Calculated properties

Crystal, System, Theory, Remark, Ni-C bond length in the transition state (breaking bond) [Å], TS C···H distance (bond formation) [Å], "Magnitude of the imaginary vibrational wavenumber at the saddle point, slab kept rigid [cm^-1]", Bader charge on the adsorbate in the transition state (net) [e], ΔE_ZPE‡ for the forward reaction [eV]
Ni(CH2CHCH2)2* + H* → Ni(CH2CHCH2)* + CH3CHCH2* on Al/Ni-terminated NiAl(110) with 10.7 H/nm² precoverage, in-plane cell area 0.94 nm², rev-vdW-DF2, "the layer rearranges into a higher form than its reference, and a lower one may exist", 2.88, 1.56, 1026, -1.08, -0.07